Mg3ZnCd2Te6 (#157); hybrid DFT (HSE06) (remark: doubtful: it includes the strain energy of another functional's geometry); energy of mixing ΔE_mix (reference states: MgZnTe2 and MgCdTe2, both in space group P3m1) -2.731 meV per atom